The (105) surface plane of BiCa5LiS2F10 [I4mm, No. 107] was studied in r2SCAN+rVV10, where its surface energy equals 0.64 J/m².
Within DFT (PBEsol), the (100) surface plane of dibarium titanate (Ba2TiO4) [Fmm2, No. 42] is found to have a surface energy of 0.41 J/m².
Within r2SCAN+rVV10, the (110) surface plane of ordered Cd0.75Zn0.25Se [P-43m, No. 215] is found to have a surface energy of 0.49 J/m².
The (01-18) surface plane of AlMg2B4O [R-3m, No. 166] was studied in r2SCAN meta-GGA, where its surface energy equals 2.23 J/m².
Within r2SCAN meta-GGA, the (10-13) surface plane of GaGeCN [P3m1, No. 156] (remark: may be polar) is found to have a surface energy of 2.39 J/m².
The (0001) surface of Ni11GaGe4Si2O24 [P-3m1] was studied in r2SCAN meta-GGA, where its surface energy equals 1.32 J/m².
Within r2SCAN meta-GGA, the (210) surface plane of CdHgTl2O4 [P4/mmm, No. 123] is found to have a surface energy of 0.02 J/m².
The (010) surface plane of ε1-tricopper germanide [Pmmn, No. 59] was studied in r2SCAN meta-GGA, where its surface energy equals 1.08 J/m².
Within DFT (PBEsol), the (01-15) surface plane of Sc2SiBSe [R3m, No. 160] is found to have a surface energy of 1.04 J/m².
Within r2SCAN meta-GGA, the (10-10) surface plane of Zr3O2 [R-3c, No. 167] is found to have a surface energy of 1.87 J/m².
Within r2SCAN meta-GGA, the (001) surface plane of Pt3Tl2S4 [Fddd, No. 70] is found to have a surface energy of 0.12 J/m².
The (121) surface plane of neodymium gallium oxide (NdGaO3) [Pnma, No. 62] was studied in r2SCAN meta-GGA, where its surface energy equals 1.34 J/m².